Computed values

When Fe substituting for C in 4H-SiC (P6_3mc) (4H polytype, quasi-cubic (k) C site, neutral, Fe relaxed off the site, like an interstitial beside a vacancy) is calculated with r²SCAN, the distance from Fe to Si (the 4th nearest Si among the neighbors of Fe and of its starting site) is 2.70 Å and the stretching force constant between Fe and Si (the 4th nearest Si among the neighbors of Fe and of its starting site) is -2.9 eV/Å².